Crystal	System	Theory	Remark	Result
substitutional Ru at a top-layer Si site of the Si-terminated TaSi2(10-12) surface	Ru moves off-site on relaxation	RPBE on rescaled rev-vdW-DF2 geometries	the same calculation in rev-vdW-DF2 missed its lab check on pure metals	substitution energy (Ru taken from solid Ru, Si returned to solid Si) 1.66 eV; segregation energy (from the like site 4.2 Å deep, negative if this site is favored) 0.10 eV
As incorporated at one Si lattice site in the surface plane of NiSi(010) with mixed Ni–Si termination	unit cell with b < a < c	r²SCAN+rVV10 on rescaled rev-vdW-DF2 geometries	the same calculation in rev-vdW-DF2 missed its lab check on pure metals	substitution energy (As taken from gaseous AsH3 minus 3/2 H2, Si returned to solid Si) -1.17 eV; segregation energy (from the like site 5.0 Å deep, negative if this site is favored) -1.22 eV